Computed values

tetragonal Zr$_5$Mo (space group P4/mmm), (101) face, 6.4 Å film by SOGGA → work function Φ 3.41 eV
tetragonal Y$_2$AuAg$_3$ (space group P4mm), (110) face, 10.4 Å film by SOGGA → work function Φ 3.62 eV
Ti3Ru4Zn (space group R-3m), (11-20) surface, 6.4 Å film by r²SCAN → work function Φ 4.63 eV
YbIr, thin (110)-oriented layer, about 12 Å thick by GGA-PBEsol → work function Φ 3.64 eV
tetragonal MnPt$_2$Al (space group P4/mmm), (110) face, 4.0 Å film by DFT-LDA (remark: not the ground state) → work function Φ 4.91 eV
triclinic La$_6$CN$_2$ (space group P$\bar{1}$), (110) face, 9.2 Å film by OFR2 → work function Φ 2.62 eV
cubic HfPdAgAl (space group F$\bar{4}$3m), (110) face, 9.1 Å film by MS-PBEl → work function Φ 4.01 eV
tetragonal Ti$_4$CoSn (space group P4/mcc), (101) face, 6.0 Å film by r²SCAN+rVV10 → work function Φ 4.07 eV
CaScAu4, (110) film, about 10 Å thick, with Pd for the outermost Au by GGA-PBEsol → work function Φ 3.45 eV
monoclinic Au$_2$CuSn$_4$ (space group C2/m), (001) face, 17.6 Å film by rev-vdW-DF2 → work function Φ 4.49 eV
tetragonal Y$_8$Al (space group I4/mmm), (110) face, 14.8 Å film by SCAN+rVV10 → work function Φ 3.16 eV
triclinic NaBH$_3$ (space group P$\bar{1}$), (100) face, 14.3 Å film by HSE (remark: doubtful: a missing or small moment may come from starting with too little spin, or none) → work function Φ 4.00 eV